Simulation summary

According to HSEsol, the (100) surface of BaIr2As2 (#139) (8.1-Å-thick slab) has a work function of 3.68 eV.